orthorhombic BaAg$_2$SnS$_4$ in I222, orthorhombic / WC / hole effective mass (harmonic mean over directions): 0.431 m_e
monoclinic ordered Hf$_{0.75}$Zr$_{0.25}$S$_{1.5}$Se$_{0.5}$ in Cm, monoclinic / PBE+D3(BJ) / formation energy: -1.59 eV atom⁻¹
orthorhombic AlBN$_2$ in Pmmn, orthorhombic / PBE0@PBE / calculated band-gap energy: 5.35 eV
MgCd2SSe2 in P-3m1 / DFT (PBEsol) (remark: doubtful: the gap is so narrow that the bands may be inverted) / hole effective mass (harmonic mean over directions): 0.382 m_e